magnesium at the coincidence-lattice interface of ruthenium (0001) with the titanium-terminated (111) face of TiN, area per solute 1.01 nm², supercell with 16:13 surface cells, rotation angle 13.9°, in-plane strains in TiN of 0.3% and 0.3% by r2SCAN (remark: not checked against measurements; an idealized interface, with no sites tried inside the TiN; the conductor would break within itself first) → free-surface segregation energy from a substitutional site in bulk Ru (negative if bound) (solute on the TiN fracture surface) -1.03 eV